{"formula": "SiSe", "sg": "Pnma", "case": "(101) surface", "xc": "DFT-r2SCAN", "surface energy [J/m2]": 0.01}
{"formula": "Th2Si3", "sg": "Imm2", "case": "(114) surface", "xc": "DFT-r2SCAN", "surface energy [J/m2]": 1.01}
{"formula": "Mg₅Se₄S", "sg": "Immm", "case": "(105) surface", "xc": "DFT-r2SCAN", "surface energy [J/m2]": 0.40}
{"formula": "Mg2BiN", "sg": "R-3m", "case": "(10-14) surface", "xc": "r2SCAN+rVV10", "surface energy [J/m2]": 0.85}
{"formula": "RbBiS2", "sg": "R-3m", "case": "(10-14) surface", "xc": "r2SCAN+rVV10", "surface energy [J/m2]": 0.32}
{"formula": "Hf2Co", "sg": "I4/mcm", "case": "(110) surface", "xc": "DFT-r2SCAN", "surface energy [J/m2]": 2.15}
{"formula": "Hf₄TcZn₃", "sg": "P4/mmm", "case": "(104) surface", "xc": "DFT-r2SCAN", "surface energy [J/m2]": 2.10}
{"formula": "Sm₂Ir₃Ge₅", "sg": "Ibam", "case": "(121) surface", "xc": "DFT-r2SCAN", "surface energy [J/m2]": 1.37}